DFT results

Task: estimate the r2SCAN+rVV10 result for the reaction Si-N + HF → Si-F + H-N of one molecule with one Si-N bond in a-SiN:H ([H] = 20 at.%, cell composition Si44N62H26) (product of attack at the Si of one SiN4 unit, on a typical 1.76 Å bond whose leaving N was shared by 3 Si at 120° and 122° to it) (remark: the glass is a bond-switching model; other bonds change too; the attacked bond doesn't fully break).
Answer: distance of the departing nitrogen atom from the attacked silicon atom 1.89 Å, Si–F_mol distance at the attacked Si 2.25 Å, distance between the F of the molecule and the transferred H 1.98 Å and distance of the transferred hydrogen atom from the leaving nitrogen atom 1.04 Å

Task: estimate the r2SCAN+rVV10 result for the reaction Si-N + HCl → Si-Cl + H-N of one molecule with one Si-N bond in a-SiCN:H with 39 at.% H (modeled as Si36N22C28H54) (at one 1.77 Å bond picked for a low transition state, with the attacked Si bonded to 1 H, 1 N and 2 C, and the leaving N to 1 H and 2 Si at angles of 114° and 121° to the bond, with the molecule beside it, before it reacts) (remark: the glass is a bond-switching model).
Answer: distance of the departing nitrogen atom from the attacked silicon atom 1.76 Å, Si–Cl_mol distance at the attacked Si 3.89 Å, distance between the Cl of the molecule and the transferred H 1.31 Å and distance of the transferred hydrogen atom from the leaving nitrogen atom 3.44 Å